Computed values

Task: estimate the r2SCAN on HSE06 geometries result for a pair made of a sulfur dopant on a carbon site and a carbon monovacancy (S_C–V_C) in 4H-SiC (4H polytype, charge +1, spin 1/2, on the hexagonal site of C and the quasi-cubic site of C, about Cs symmetry, nucleus: Si with 2 C at 2.01 Å, 1 Si at 2.33 Å and 1 S at 2.44 Å, 2.66 Å from the atom with the most spin).
Answer: atomic spin population (Voronoi partitioning) 0.116 electrons

Task: estimate the PBEsol on HSE06 geometries result for a pair made of a titanium dopant on a hafnium site and a hydrogen interstitial defect (Ti_Hf–H_i) in ferroelectric orthorhombic HfO2 (charge +2, spin 1/2, about C1 symmetry, nucleus: Hf with 7 O at 2.11 to 2.22 Å, 2.16 Å from the atom with the most spin) (remark: the electron may be partly the host's own).
Answer: atomic spin population (Voronoi partitioning) -0.005 electrons